compound  case  functional  remark  zinc-67 quadrupolar coupling C_Q [MHz]
amorphous GaZnO_x (Ga/Zn = 1/2)  Zn atom (bonded to 4 O at 1.91 to 2.06 Å) (the highest in coupling of 3 such), no defects, quench #4  r2SCAN with semicore states  such values missed their lab check; a learned potential made the glass  22.0
amorphous indium gallium zinc oxide with an atomic ratio of In:Ga:Zn = 3:1:1  Zn atom (bonded to 4 O; 3.75 Å from the defect) at an O vacancy (charge 0; the missing O was bonded to 1 In and 2 Ga; nearest metals In at 1.4 Å, Ga at 1.8 Å, Ga at 2.3 Å, In at 3.5 Å and In at 3.5 Å)  LAK on r2SCAN geometries  such values missed their lab check; a learned potential made the glass; it may ionize in a larger cell  20.7